DFT results

Within G₀W₀@r²SCAN, orthorhombic Ag2GeS3 (space group Cmc21, #36) is found to have a theoretical Eg,dir − Eg (G0W0, no excitonic effects) of 0.12 eV.

BaMn2N2 (space group I4/mmm) was studied in HSE06 hybrid DFT, where its highest magnetic moment on any atom equals 3.69 μB and its μ_0M_s equals 0.00 T.